Relaxed structures from a DFT study of an O vacancy near the interface of nitrided SiO2 on 4H-SiC(11-20)

They can include metastable forms and reference structures, such as a clean host or a free molecule. Learned potentials proposed many of the starting structures, and made any amorphous part.

A periodic cell (C68H4N12O59Si107), relaxed in r2SCAN:
250
Lattice="10.6618 0 0 0 10.0772 0 0.2082 1.0451 27.3764" pbc="T T T"
Si 2.632 0.167 0.593
C 2.723 2.127 0.557
Si 0.947 2.877 0.63
Si 8.017 0.396 0.719
Si 9.948 5.383 0.676
Si 6.198 7.813 0.707
C 6.302 9.687 0.698
Si 6.267 2.849 0.782
N 0.873 4.639 0.849
Si 4.586 5.282 0.775
Si 0.932 7.84 0.76
N 1.003 9.602 0.847
N 7.853 2.146 0.905
N 6.21 4.601 0.896
N 4.623 7.034 0.902
N 10.006 7.133 0.896
C 0.038 2.123 2.128
C 8.93 4.663 2.12
C 3.615 9.655 2.124
Si 0.072 0.234 2.167
Si 5.373 0.259 2.197
C 5.344 2.142 2.243
Si 3.579 2.74 2.199
Si 8.909 2.772 2.173
C 3.579 4.637 2.217
Si 1.815 5.269 2.199
Si 7.161 5.28 2.196
C 1.87 7.15 2.212
C 7.201 7.167 2.151
Si 3.642 7.748 2.203
Si 8.976 7.795 2.178
C 8.959 9.696 2.153
Si 2.714 0.213 3.708
Si 8.064 0.243 3.731
C 2.689 2.112 3.724
C 8.059 2.145 3.747
Si 0.913 2.746 3.719
C 0.929 4.64 3.745
Si 9.816 5.277 3.724
C 9.824 7.178 3.748
Si 0.952 7.788 3.749
Si 6.292 7.793 3.731
C 0.933 9.681 3.737
C 6.28 9.685 3.727
Si 6.266 2.761 3.762
C 6.279 4.655 3.758
Si 4.488 5.269 3.761
C 4.51 7.17 3.764
Si 0.053 0.233 5.28
Si 5.387 0.232 5.272
C 0.043 2.127 5.273
C 5.374 2.128 5.287
Si 3.592 2.744 5.274
Si 8.931 2.755 5.287
C 3.596 4.634 5.29
C 8.931 4.645 5.272
Si 1.818 5.266 5.284
Si 7.156 5.277 5.289
C 1.833 7.164 5.286
C 7.167 7.171 5.276
Si 3.612 7.79 5.289
Si 8.942 7.794 5.284
C 3.607 9.679 5.264
C 8.938 9.682 5.276
C 2.708 2.125 6.821
C 8.039 2.13 6.827
Si 0.931 2.749 6.816
Si 6.261 2.753 6.823
C 0.932 4.637 6.823
C 6.264 4.642 6.826
Si 4.486 5.269 6.827
Si 9.82 5.272 6.816
C 4.493 7.165 6.83
C 9.826 7.167 6.821
Si 0.941 7.789 6.82
Si 6.27 7.791 6.814
C 0.938 9.678 6.826
C 6.268 9.68 6.814
Si 2.714 10.308 6.815
Si 8.046 10.312 6.818
C 7.159 7.166 8.35
C 5.37 2.127 8.355
C 10.704 2.124 8.358
Si 3.594 2.749 8.366
Si 8.926 2.749 8.367
C 3.594 4.638 8.364
C 8.927 4.638 8.358
Si 1.818 5.268 8.36
Si 7.152 5.272 8.359
C 1.827 7.163 8.354
Si 3.603 7.789 8.366
Si 8.935 7.788 8.356
C 3.6 9.679 8.362
C 8.934 9.678 8.36
Si 5.378 10.311 8.352
Si 10.711 10.307 8.37
C 2.701 2.124 9.916
C 8.032 2.125 9.91
Si 0.921 2.743 9.903
Si 6.254 2.752 9.891
C 0.925 4.632 9.896
C 6.259 4.641 9.895
Si 4.484 5.269 9.9
Si 9.81 5.264 9.9
C 4.496 7.167 9.907
C 9.826 7.16 9.89
Si 0.943 7.784 9.89
Si 6.273 7.79 9.888
C 0.936 9.673 9.923
C 6.267 9.678 9.887
Si 2.713 10.305 9.913
Si 8.045 10.308 9.901
C 5.369 2.134 11.423
C 10.694 2.117 11.441
C 3.6 4.643 11.441
C 8.909 4.629 11.447
Si 1.814 5.256 11.43
Si 7.135 5.274 11.433
C 1.833 7.163 11.414
C 7.162 7.171 11.42
Si 8.949 7.788 11.425
C 8.928 9.68 11.444
Si 5.388 10.31 11.423
Si 8.909 2.735 11.463
Si 3.58 2.75 11.461
Si 3.615 7.786 11.452
C 3.6 9.683 11.464
Si 10.707 10.297 11.476
C 8.007 2.115 13.041
Si 0.876 2.709 13.013
Si 6.239 2.755 12.976
C 0.909 4.611 12.977
C 6.248 4.646 13.001
Si 4.465 5.277 12.998
Si 9.818 5.271 12.965
C 4.536 7.158 13.02
C 9.866 7.159 12.957
Si 0.973 7.777 12.969
Si 6.303 7.784 12.983
C 6.283 9.68 12.97
Si 2.696 10.317 13.018
Si 8.061 10.288 13.015
C 2.655 2.129 13.052
C 0.938 9.665 13.08
N 1.986 7.088 14.23
N 10.557 1.998 14.324
N 5.218 2.123 14.256
N 3.478 4.618 14.33
N 7.3 7.122 14.289
Si 1.856 5.355 14.408
Si 8.918 7.807 14.439
N 9 9.57 14.355
Si 5.338 10.438 14.396
Si 8.972 2.754 14.543
Si 3.64 2.86 14.476
Si 7.195 5.358 14.468
Si 3.562 7.789 14.486
C 3.64 9.658 14.504
C 8.962 4.659 14.562
Si 10.591 10.324 14.567
H 3.126 10.018 15.405
O 6.31 10.108 15.635
O 6.31 4.887 15.74
O 0.894 5.14 15.726
O 9.637 7.11 15.743
H 8.392 2.248 15.807
Si 9.958 5.5 15.92
O 4.098 7.197 15.907
O 3.193 2.542 16.024
O 0.465 9.919 16.078
Si 5.546 4.74 17.152
Si 6.42 9.842 17.195
Si 3.534 3.401 17.396
O 9.53 5.086 17.422
Si 4.552 7.4 17.442
O 7.881 9.294 17.546
O 5.261 8.824 17.628
Si 0.616 10.082 17.703
O 5.553 6.205 17.838
O 6.314 1.137 17.983
O 0.575 1.584 18.015
O 2.098 3.75 18.085
O 6.466 3.766 18.078
O 2.027 9.516 18.261
O 3.301 7.302 18.454
O 4.234 2.479 18.566
O 10.165 9.298 18.598
Si 5.842 2.44 18.756
Si 1.111 2.783 18.952
Si 9.916 5.074 18.989
Si 8.596 9.312 18.996
O 0.429 6.159 19.296
Si 2.75 8.539 19.336
O 10.466 3.617 19.408
O 7.966 8.026 19.753
O 8.665 5.489 19.943
O 8.295 10.598 19.946
O 4.017 9.266 20.029
O 1.892 2.206 20.242
O 6.356 2.358 20.271
O 1.777 8.002 20.52
Si 0.668 6.856 20.745
Si 8.46 6.882 20.772
Si 7.246 1.204 20.982
O 9.908 7.441 21.27
Si 4.599 9.759 21.452
O 6.182 10.139 21.456
Si 2.396 1.847 21.716
O 3.769 1.016 21.795
O 1.053 5.744 21.869
O 7.461 6.653 22.014
O 8.102 1.951 22.142
O 1.204 1.002 22.439
O 4.327 8.576 22.521
O 2.715 3.164 22.609
O 9.725 4.117 22.642
O 7.043 4.229 22.915
Si 8.364 3.285 23.037
Si 0.217 5.173 23.142
Si 6.859 5.803 23.274
O 5.321 6.304 23.55
Si 4.952 7.881 23.834
O 10.209 6.37 23.971
Si 1.041 10.864 24.035
O 6.401 8.536 24.059
Si 2.356 3.4 24.168
O 1.264 4.572 24.206
O 10.154 10.738 24.415
O 1.923 9.605 24.498
O 8.607 2.804 24.574
O 7.712 5.991 24.648
O 1.662 2.079 24.791
O 8.903 8.264 25.042
O 7.58 10.529 25.002
O 3.633 3.739 25.08
Si 9.117 6.664 25.104
O 4.007 8.222 25.12
Si 8.914 1.341 25.184
Si 7.447 8.94 25.193
Si 2.849 9.177 25.751
Si 4.05 3.988 26.616
O 9.542 6.122 26.571
O 6.921 8.403 26.62
O 3.392 10.49 26.606
O 9.179 1.313 26.774
O 5.601 3.468 26.83
H 0.412 3.613 26.771
O 4.114 5.617 26.842
O 1.879 8.375 26.775
H 5.97 11.077 27.184

A periodic cell (C68H4N12O59Si107, charge +2), relaxed in HSE06:
250
Lattice="10.6618 0 0 0 10.0772 0 0.2082 1.0451 27.3764" pbc="T T T"
Si 2.63 0.179 0.629
C 2.722 2.136 0.594
Si 0.95 2.886 0.666
Si 9.956 5.395 0.683
Si 6.204 7.816 0.725
C 6.306 9.689 0.722
Si 8.014 0.406 0.754
Si 6.263 2.853 0.808
Si 4.594 5.287 0.806
Si 0.938 7.847 0.803
N 7.848 2.151 0.936
N 0.875 4.646 0.871
N 6.213 4.604 0.92
N 4.634 7.038 0.927
N 10.015 7.139 0.92
N 1.007 9.608 0.882
C 8.938 4.668 2.126
C 3.623 9.657 2.146
Si 0.077 0.239 2.196
Si 5.379 0.261 2.219
C 0.042 2.128 2.155
Si 3.585 2.745 2.226
Si 8.913 2.778 2.193
C 3.584 4.641 2.243
Si 1.82 5.273 2.22
Si 7.168 5.283 2.212
C 1.882 7.152 2.241
C 7.212 7.169 2.165
Si 3.653 7.751 2.225
Si 8.985 7.797 2.198
C 8.967 9.699 2.175
C 5.347 2.143 2.267
Si 2.724 0.215 3.726
Si 8.074 0.246 3.746
C 2.696 2.114 3.748
Si 0.922 2.749 3.738
Si 9.828 5.281 3.729
Si 6.305 7.795 3.741
C 6.293 9.687 3.745
C 8.068 2.148 3.767
Si 6.277 2.764 3.776
C 0.939 4.641 3.764
C 6.29 4.657 3.773
Si 4.501 5.272 3.776
C 4.526 7.172 3.782
C 9.838 7.18 3.764
Si 0.964 7.79 3.77
C 0.945 9.683 3.761
Si 0.067 0.235 5.295
Si 5.401 0.234 5.281
C 0.056 2.128 5.293
C 5.386 2.128 5.303
Si 3.606 2.745 5.286
Si 8.946 2.757 5.297
C 3.61 4.635 5.307
C 8.946 4.646 5.28
Si 1.835 5.268 5.294
Si 7.173 5.279 5.295
C 1.851 7.164 5.304
C 7.185 7.172 5.286
Si 3.628 7.791 5.3
Si 8.957 7.795 5.292
C 3.622 9.68 5.28
C 8.953 9.684 5.29
C 2.724 2.125 6.837
C 8.055 2.13 6.839
Si 0.95 2.749 6.824
Si 6.279 2.753 6.826
C 0.951 4.638 6.838
C 6.282 4.642 6.835
Si 4.506 5.269 6.831
Si 9.841 5.274 6.813
C 4.515 7.165 6.841
C 9.848 7.167 6.829
Si 0.961 7.789 6.828
Si 6.29 7.792 6.813
C 0.957 9.678 6.842
C 6.287 9.68 6.824
Si 2.731 10.309 6.821
Si 8.063 10.313 6.82
Si 8.959 7.789 8.35
Si 5.397 10.311 8.349
C 5.389 2.126 8.364
C 10.724 2.123 8.372
Si 3.615 2.748 8.367
Si 8.949 2.749 8.363
C 3.616 4.637 8.378
C 8.95 4.637 8.359
Si 1.843 5.269 8.362
Si 7.176 5.273 8.351
C 1.853 7.162 8.369
C 7.185 7.165 8.35
Si 3.627 7.789 8.365
C 3.622 9.678 8.373
C 8.957 9.678 8.365
Si 0.07 10.307 8.374
C 2.723 2.121 9.925
C 8.055 2.124 9.913
Si 0.946 2.742 9.902
Si 6.279 2.749 9.881
C 0.952 4.632 9.912
C 6.283 4.638 9.895
Si 4.511 5.269 9.897
Si 9.839 5.266 9.88
C 4.525 7.165 9.912
C 9.858 7.159 9.889
Si 0.972 7.782 9.894
Si 6.3 7.791 9.87
C 0.963 9.671 9.935
C 6.293 9.677 9.887
Si 2.737 10.303 9.91
Si 8.069 10.308 9.889
C 5.394 2.131 11.424
Si 3.609 2.744 11.448
Si 8.936 2.733 11.444
C 8.937 4.629 11.432
Si 1.854 5.255 11.429
Si 7.163 5.278 11.405
C 1.871 7.159 11.433
C 7.198 7.172 11.406
Si 3.647 7.785 11.441
Si 8.986 7.792 11.404
C 8.959 9.681 11.441
Si 5.412 10.309 11.406
C 10.72 2.115 11.451
C 3.63 4.636 11.455
C 3.628 9.681 11.47
Si 10.738 10.293 11.473
Si 9.881 5.278 12.901
Si 6.33 7.79 12.939
C 8.031 2.116 13.031
Si 0.903 2.697 13.006
Si 6.264 2.75 12.957
C 0.954 4.607 12.994
C 6.262 4.641 12.996
Si 4.484 5.281 12.994
C 4.572 7.153 13.007
C 9.922 7.161 12.95
Si 1.035 7.774 12.983
C 6.311 9.682 12.958
Si 2.736 10.297 13.02
Si 8.086 10.292 12.985
C 2.679 2.115 13.059
C 0.976 9.659 13.095
N 7.342 7.128 14.239
N 10.593 1.991 14.337
N 5.238 2.132 14.256
Si 7.285 5.375 14.342
N 2.047 7.077 14.289
N 9.02 9.582 14.336
Si 3.68 2.868 14.417
N 3.495 4.613 14.378
Si 1.862 5.358 14.434
Si 8.939 7.838 14.373
Si 5.371 10.439 14.372
Si 9.01 2.746 14.498
C 9.019 4.657 14.466
Si 3.659 7.757 14.502
C 3.688 9.635 14.519
Si 10.614 10.312 14.556
H 3.166 9.986 15.418
O 6.359 10.174 15.62
O 9.605 7.149 15.735
H 8.436 2.321 15.798
O 6.675 4.888 15.783
O 0.824 5.168 15.793
Si 9.897 5.555 15.787
O 4.379 7.14 15.861
O 3.21 2.558 16.034
O 0.445 9.879 16.087
Si 6.34 10.039 17.192
Si 7.109 5.155 17.279
O 8.932 5.257 17.346
Si 4.908 7.337 17.371
Si 3.186 3.194 17.453
O 5.34 8.863 17.61
O 7.822 9.721 17.673
Si 0.619 9.854 17.704
O 5.824 1.357 17.824
O 6.204 6.385 17.771
O 1.835 3.605 18.107
O 6.969 3.812 18.124
O 1.999 9.107 18.13
O 0.705 1.331 18.166
O 4.429 3.384 18.384
O 3.664 7.052 18.375
O 10.096 9.214 18.614
Si 5.925 2.71 18.656
Si 9.603 5.003 18.935
Si 0.806 2.669 19.017
O 10.048 3.459 19.037
Si 8.554 9.433 19.074
O 0.241 5.911 19.16
Si 2.856 8.21 19.198
O 7.89 8.116 19.745
O 8.426 5.53 19.888
O 3.982 9.057 19.967
O 8.29 10.695 20.055
O 6.289 2.435 20.17
O 1.853 7.576 20.294
O 1.533 2.469 20.411
Si 0.602 6.636 20.608
Si 8.377 6.953 20.756
Si 7.126 1.285 20.987
O 9.907 7.379 21.088
Si 4.469 9.768 21.336
O 6.032 10.22 21.324
O 3.573 1.03 21.367
Si 2.269 1.879 21.739
O 0.892 5.552 21.758
O 7.448 6.731 22.026
O 7.877 2.023 22.193
O 1.168 0.977 22.489
O 4.237 8.738 22.545
O 2.779 3.08 22.68
O 9.592 4.08 22.651
O 6.933 4.326 22.93
Si 8.205 3.331 23.105
Si 10.773 5.11 23.128
Si 6.795 5.902 23.297
O 5.26 6.424 23.495
Si 4.898 7.994 23.829
O 10.143 6.35 23.919
O 6.365 8.604 24.049
O 1.211 4.534 24.135
Si 0.973 10.883 24.098
Si 2.336 3.394 24.212
O 10.07 10.835 24.398
O 8.461 2.846 24.624
O 1.82 9.615 24.571
O 7.666 6.056 24.653
O 1.621 2.09 24.829
O 8.875 8.296 25.002
O 7.529 10.554 25.039
O 3.583 3.778 25.127
Si 9.097 6.699 25.099
O 3.963 8.295 25.112
Si 8.839 1.389 25.223
Si 7.417 8.964 25.204
Si 2.806 9.212 25.793
O 9.563 6.17 26.552
O 6.913 8.411 26.624
O 3.365 10.522 26.623
Si 4.041 4.005 26.661
O 9.158 1.342 26.793
H 0.422 3.622 26.802
O 1.886 8.379 26.821
O 5.59 3.48 26.856
O 4.114 5.63 26.874
H 5.974 11.087 27.211

A periodic cell (C68H4N12O59Si107, charge +1, net moment 1 μB), relaxed in HSE06:
250
Lattice="10.6618 0 0 0 10.0772 0 0.2082 1.0451 27.3764" pbc="T T T"
Si 2.631 0.178 0.625
C 2.722 2.137 0.591
Si 8.015 0.407 0.749
Si 0.951 2.886 0.663
Si 9.956 5.394 0.68
Si 6.206 7.816 0.724
C 6.306 9.69 0.721
Si 6.262 2.854 0.806
Si 4.593 5.288 0.805
Si 0.939 7.848 0.797
N 7.847 2.153 0.935
N 0.875 4.647 0.871
N 6.212 4.604 0.92
N 4.636 7.038 0.927
N 10.016 7.139 0.918
N 1.007 9.608 0.88
C 8.937 4.67 2.126
C 3.622 9.659 2.145
Si 0.078 0.24 2.194
Si 5.379 0.262 2.218
C 0.041 2.129 2.154
Si 3.583 2.745 2.224
Si 8.912 2.779 2.192
C 3.584 4.642 2.241
Si 1.82 5.274 2.22
Si 7.168 5.284 2.213
C 1.882 7.154 2.238
C 7.212 7.171 2.166
Si 3.654 7.752 2.224
Si 8.986 7.798 2.197
C 8.966 9.701 2.173
C 5.346 2.144 2.266
Si 2.724 0.217 3.726
Si 8.073 0.248 3.746
C 2.695 2.116 3.746
Si 0.921 2.751 3.738
Si 9.826 5.282 3.73
Si 6.304 7.797 3.742
C 6.292 9.689 3.744
C 8.067 2.15 3.766
Si 6.275 2.765 3.776
C 0.938 4.643 3.763
C 6.289 4.659 3.773
Si 4.499 5.274 3.776
C 4.524 7.174 3.782
C 9.838 7.183 3.763
Si 0.963 7.793 3.769
C 0.943 9.685 3.76
Si 0.066 0.237 5.296
Si 5.399 0.236 5.282
C 0.054 2.131 5.292
C 5.385 2.131 5.302
Si 3.604 2.747 5.288
Si 8.944 2.759 5.298
C 3.609 4.637 5.305
C 8.944 4.649 5.28
Si 1.833 5.27 5.296
Si 7.17 5.281 5.297
C 1.849 7.167 5.303
C 7.183 7.174 5.285
Si 3.626 7.794 5.301
Si 8.956 7.798 5.293
C 3.62 9.683 5.28
C 8.951 9.686 5.289
C 2.722 2.128 6.836
C 8.053 2.133 6.838
Si 0.947 2.752 6.827
Si 6.276 2.756 6.829
C 0.948 4.641 6.837
C 6.28 4.645 6.834
Si 4.503 5.272 6.833
Si 9.838 5.277 6.816
C 4.512 7.168 6.84
C 9.845 7.17 6.829
Si 0.959 7.792 6.831
Si 6.287 7.795 6.816
C 0.955 9.681 6.841
C 6.284 9.683 6.823
Si 2.729 10.312 6.825
Si 8.061 10.316 6.823
C 7.181 7.169 8.349
C 5.386 2.13 8.362
C 10.722 2.127 8.371
Si 3.611 2.751 8.373
Si 8.945 2.752 8.368
C 3.613 4.641 8.374
C 8.947 4.641 8.358
Si 1.839 5.272 8.366
Si 7.173 5.277 8.355
C 1.85 7.166 8.368
Si 3.624 7.793 8.369
Si 8.957 7.793 8.354
C 3.618 9.682 8.373
C 8.954 9.681 8.365
Si 0.068 10.31 8.378
Si 5.395 10.314 8.353
C 2.72 2.126 9.928
C 8.051 2.128 9.912
Si 0.943 2.745 9.908
Si 6.274 2.753 9.887
C 0.948 4.636 9.911
C 6.28 4.642 9.893
Si 4.506 5.272 9.899
Si 9.835 5.269 9.886
C 4.521 7.169 9.91
C 9.854 7.163 9.889
Si 0.969 7.786 9.899
Si 6.296 7.795 9.875
C 0.959 9.675 9.934
C 6.288 9.682 9.887
Si 2.733 10.308 9.917
Si 8.066 10.312 9.895
C 5.389 2.136 11.421
Si 8.933 2.737 11.45
C 3.626 4.641 11.444
C 8.933 4.634 11.432
Si 1.85 5.258 11.435
Si 7.157 5.28 11.411
C 1.865 7.163 11.432
C 7.194 7.176 11.405
Si 3.642 7.791 11.447
Si 8.982 7.796 11.411
C 8.955 9.685 11.44
Si 5.407 10.315 11.414
C 10.718 2.12 11.451
Si 3.601 2.748 11.467
C 3.623 9.687 11.47
Si 10.736 10.298 11.48
Si 9.877 5.28 12.909
Si 6.322 7.795 12.942
C 8.024 2.12 13.027
Si 0.906 2.701 13.015
Si 6.251 2.752 12.964
C 0.949 4.612 12.995
C 6.256 4.645 12.992
Si 4.473 5.283 12.993
C 4.565 7.159 13.002
C 9.916 7.165 12.953
Si 1.03 7.779 12.99
C 6.305 9.687 12.96
Si 2.732 10.31 13.03
Si 8.079 10.296 12.991
C 2.682 2.125 13.071
C 0.971 9.665 13.093
N 5.234 2.134 14.25
N 7.334 7.128 14.233
N 10.582 1.991 14.33
N 3.488 4.628 14.34
Si 7.275 5.374 14.348
N 2.042 7.086 14.287
N 9.015 9.583 14.332
Si 1.864 5.363 14.444
Si 8.929 7.838 14.382
Si 5.366 10.45 14.385
Si 9.002 2.748 14.499
Si 3.665 2.873 14.49
C 9.01 4.658 14.465
Si 3.654 7.764 14.507
C 3.683 9.642 14.519
Si 10.611 10.314 14.564
H 3.17 10.002 15.42
O 6.353 10.164 15.622
O 9.581 7.144 15.741
H 8.423 2.319 15.793
O 6.671 4.88 15.783
O 0.804 5.183 15.778
Si 9.877 5.548 15.804
O 4.378 7.149 15.855
O 3.225 2.6 16.057
O 0.44 9.865 16.08
Si 6.35 10.02 17.2
Si 3.262 3.659 17.33
Si 7.076 5.123 17.294
O 8.925 5.228 17.348
Si 4.898 7.325 17.373
O 5.337 8.849 17.61
O 7.836 9.641 17.64
Si 0.62 9.864 17.705
O 6.199 6.379 17.767
O 5.908 1.326 17.864
O 1.827 3.635 18.068
O 6.916 3.796 18.14
O 2 9.113 18.125
O 0.649 1.325 18.163
O 3.659 7.062 18.385
O 4.356 3.264 18.482
O 10.106 9.177 18.605
Si 5.846 2.693 18.683
Si 9.619 4.974 18.936
Si 0.882 2.687 18.955
O 10.087 3.451 19.061
Si 8.563 9.399 19.051
O 0.226 5.933 19.151
Si 2.852 8.224 19.196
O 7.897 8.088 19.742
O 8.439 5.501 19.897
O 3.974 9.068 19.977
O 8.286 10.663 20.028
O 6.295 2.424 20.192
O 1.847 7.591 20.297
O 1.571 2.436 20.377
Si 0.602 6.639 20.595
Si 8.384 6.927 20.748
Si 7.136 1.267 20.963
O 9.906 7.364 21.109
Si 4.487 9.757 21.342
O 6.053 10.193 21.334
O 3.602 1.016 21.438
Si 2.284 1.882 21.71
O 0.904 5.555 21.749
O 7.452 6.708 22.025
O 7.906 1.991 22.18
O 1.173 0.992 22.482
O 4.256 8.707 22.543
O 9.602 4.073 22.644
O 2.778 3.089 22.664
O 6.944 4.299 22.933
Si 8.221 3.304 23.081
Si 10.784 5.105 23.109
Si 6.807 5.876 23.289
O 5.274 6.4 23.51
Si 4.909 7.973 23.826
O 10.155 6.338 23.918
O 1.213 4.53 24.131
O 6.373 8.587 24.059
Si 0.993 10.885 24.081
Si 2.342 3.393 24.192
O 10.095 10.814 24.414
O 8.48 2.827 24.607
O 1.844 9.616 24.558
O 7.675 6.037 24.652
O 1.639 2.088 24.827
O 8.885 8.278 25.009
O 7.547 10.538 25.043
O 3.584 3.782 25.121
Si 9.105 6.68 25.091
O 3.975 8.283 25.116
Si 8.856 1.377 25.214
Si 7.429 8.949 25.204
Si 2.817 9.208 25.783
O 9.566 6.16 26.553
O 6.924 8.406 26.631
O 3.372 10.516 26.625
Si 4.04 4.006 26.652
O 9.161 1.346 26.791
H 0.422 3.624 26.8
O 1.887 8.383 26.815
O 5.588 3.481 26.855
O 4.114 5.63 26.874
H 5.975 11.085 27.209

A periodic cell (C68H4N12O59Si107), relaxed in HSE06:
250
Lattice="10.6618 0 0 0 10.0772 0 0.2082 1.0451 27.3764" pbc="T T T"
Si 2.631 0.169 0.614
C 2.722 2.13 0.581
Si 8.015 0.403 0.737
Si 0.948 2.88 0.655
Si 9.95 5.386 0.694
Si 6.201 7.815 0.728
C 6.302 9.689 0.719
Si 6.263 2.85 0.807
Si 4.59 5.282 0.802
Si 0.936 7.843 0.78
N 7.847 2.148 0.931
N 0.872 4.641 0.87
N 6.209 4.6 0.92
N 4.631 7.032 0.926
N 10.014 7.133 0.918
N 1.005 9.604 0.87
C 0.037 2.125 2.146
C 8.931 4.665 2.135
C 3.617 9.655 2.14
Si 0.073 0.235 2.185
Si 5.374 0.26 2.215
Si 3.578 2.74 2.217
Si 8.908 2.774 2.191
C 3.578 4.638 2.237
Si 1.815 5.27 2.217
Si 7.162 5.281 2.215
C 1.876 7.15 2.227
C 7.206 7.168 2.167
Si 3.647 7.748 2.22
Si 8.981 7.795 2.194
C 8.961 9.697 2.166
C 5.341 2.142 2.263
Si 2.715 0.213 3.72
Si 8.065 0.244 3.741
C 2.687 2.112 3.738
Si 0.912 2.747 3.732
Si 9.817 5.279 3.734
Si 6.296 7.793 3.743
C 6.283 9.686 3.74
C 8.058 2.146 3.761
Si 6.266 2.762 3.775
C 0.929 4.64 3.758
C 6.28 4.656 3.771
Si 4.49 5.27 3.774
C 4.515 7.17 3.778
C 9.829 7.179 3.76
Si 0.955 7.789 3.76
C 0.935 9.682 3.751
Si 0.054 0.234 5.29
Si 5.388 0.234 5.28
C 0.042 2.128 5.282
C 5.373 2.128 5.296
Si 3.592 2.744 5.283
Si 8.932 2.756 5.297
C 3.597 4.635 5.299
C 8.933 4.646 5.279
Si 1.821 5.268 5.292
Si 7.159 5.278 5.299
C 1.837 7.165 5.293
C 7.171 7.172 5.284
Si 3.615 7.791 5.298
Si 8.945 7.795 5.292
C 3.608 9.68 5.272
C 8.939 9.684 5.284
C 2.707 2.126 6.826
C 8.039 2.131 6.832
Si 0.932 2.75 6.82
Si 6.261 2.754 6.828
C 0.933 4.639 6.827
C 6.266 4.643 6.83
Si 4.489 5.27 6.831
Si 9.823 5.274 6.82
C 4.497 7.166 6.834
C 9.83 7.168 6.825
Si 0.944 7.79 6.823
Si 6.273 7.793 6.818
C 0.94 9.679 6.831
C 6.27 9.681 6.819
Si 2.715 10.31 6.819
Si 8.047 10.314 6.822
C 7.163 7.167 8.349
C 5.37 2.129 8.355
C 10.703 2.125 8.358
Si 3.594 2.751 8.367
Si 8.927 2.751 8.368
C 3.596 4.64 8.364
C 8.929 4.64 8.358
Si 1.821 5.27 8.36
Si 7.155 5.274 8.36
C 1.832 7.165 8.353
Si 3.606 7.791 8.367
Si 8.938 7.79 8.355
C 3.602 9.681 8.362
C 8.936 9.679 8.359
Si 5.378 10.313 8.353
Si 10.711 10.309 8.371
C 2.7 2.125 9.913
C 8.031 2.127 9.906
Si 0.921 2.744 9.899
Si 6.255 2.754 9.886
C 0.926 4.634 9.892
C 6.261 4.643 9.891
Si 4.487 5.272 9.896
Si 9.813 5.266 9.897
C 4.5 7.169 9.904
C 9.83 7.162 9.884
Si 0.945 7.786 9.885
Si 6.276 7.792 9.883
C 0.938 9.675 9.921
C 6.269 9.68 9.883
Si 2.714 10.307 9.909
Si 8.046 10.31 9.897
C 5.368 2.136 11.414
C 10.693 2.119 11.432
C 3.601 4.646 11.432
C 8.91 4.631 11.439
Si 1.816 5.259 11.421
Si 7.137 5.276 11.426
C 1.838 7.165 11.404
C 7.166 7.173 11.41
Si 3.619 7.789 11.445
Si 8.952 7.79 11.415
C 8.931 9.682 11.436
Si 5.39 10.313 11.416
Si 8.909 2.737 11.455
Si 3.58 2.752 11.455
C 3.603 9.685 11.456
Si 10.708 10.3 11.471
C 9.873 7.161 12.941
C 2.654 2.132 13.041
C 8.007 2.118 13.029
Si 0.875 2.71 12.999
Si 6.239 2.757 12.962
C 0.909 4.612 12.963
C 6.249 4.648 12.99
Si 4.467 5.28 12.986
Si 9.819 5.274 12.953
C 4.542 7.161 13.01
Si 0.978 7.78 12.953
Si 6.309 7.786 12.969
C 6.287 9.682 12.96
Si 2.698 10.321 13.004
Si 8.065 10.29 13.004
C 0.94 9.669 13.071
N 5.216 2.124 14.236
N 1.992 7.09 14.208
N 10.555 2 14.305
N 3.478 4.622 14.312
N 7.308 7.124 14.267
N 9.004 9.571 14.338
Si 1.858 5.36 14.388
Si 8.922 7.809 14.416
Si 5.338 10.441 14.38
Si 8.975 2.759 14.524
Si 3.642 2.866 14.46
C 8.965 4.664 14.548
Si 7.199 5.364 14.453
Si 3.563 7.794 14.47
C 3.641 9.663 14.486
Si 10.591 10.329 14.557
H 3.128 10.023 15.386
O 6.3 10.112 15.625
O 6.311 4.903 15.725
O 0.895 5.152 15.702
O 9.639 7.116 15.72
H 8.399 2.255 15.789
Si 9.963 5.51 15.901
O 4.084 7.215 15.899
O 3.204 2.559 16.01
O 0.459 9.941 16.074
Si 5.545 4.759 17.134
Si 6.403 9.858 17.187
Si 3.538 3.416 17.381
O 9.545 5.111 17.407
Si 4.541 7.417 17.431
O 5.238 8.846 17.618
O 7.852 9.299 17.556
Si 0.61 10.092 17.699
O 5.544 6.223 17.816
O 6.31 1.162 17.957
O 0.6 1.589 18.024
O 2.105 3.758 18.076
O 6.463 3.789 18.061
O 2.005 9.501 18.267
O 4.239 2.5 18.549
O 3.3 7.308 18.452
O 10.142 9.328 18.583
Si 5.844 2.462 18.737
Si 1.118 2.8 18.95
Si 9.918 5.087 18.974
Si 8.581 9.331 18.997
O 0.434 6.157 19.305
Si 2.74 8.533 19.34
O 10.462 3.626 19.379
O 7.972 8.043 19.762
O 8.665 5.506 19.921
O 8.279 10.613 19.945
O 4.002 9.262 20.036
O 6.354 2.378 20.25
O 1.884 2.252 20.261
O 1.776 7.991 20.525
Si 0.667 6.849 20.754
Si 8.46 6.887 20.766
Si 7.233 1.228 20.975
O 9.907 7.434 21.274
Si 4.588 9.773 21.45
O 6.165 10.169 21.447
Si 2.392 1.87 21.727
O 3.753 1.025 21.782
O 1.045 5.744 21.883
O 7.462 6.652 22.005
O 8.084 1.977 22.134
O 1.203 1.027 22.454
O 4.333 8.6 22.53
O 2.735 3.171 22.631
O 9.711 4.133 22.666
O 7.033 4.246 22.928
Si 8.349 3.298 23.044
Si 0.211 5.18 23.159
Si 6.859 5.822 23.275
O 5.324 6.329 23.551
Si 4.949 7.901 23.842
O 10.218 6.378 23.996
Si 1.038 10.884 24.048
O 6.397 8.548 24.081
Si 2.362 3.411 24.183
O 1.262 4.572 24.21
O 10.152 10.764 24.429
O 1.909 9.622 24.517
O 8.583 2.804 24.575
O 7.718 6.009 24.644
O 1.667 2.092 24.802
O 7.58 10.53 25.021
O 3.627 3.753 25.108
Si 9.119 6.674 25.119
O 3.995 8.242 25.12
O 8.9 8.271 25.062
Si 8.905 1.352 25.196
Si 7.445 8.945 25.213
Si 2.839 9.191 25.763
Si 4.049 3.994 26.642
O 9.541 6.135 26.588
O 6.921 8.414 26.64
O 3.384 10.497 26.624
O 9.166 1.334 26.786
H 0.419 3.618 26.793
O 1.877 8.388 26.789
O 5.597 3.472 26.856
O 4.116 5.619 26.871
H 5.97 11.078 27.205
